Computed values

Q: What does MACE-MPA-0 (machine-learned potential) give for Co3Ag2Cu2 (C2/m)?
A: The energy of formation is 0.20 eV/atom.

Q: What does r2SCAN+D3(BJ) give for trigonal AlSbSe2Te (#156)?
A: The energy of formation is -0.50 eV/atom.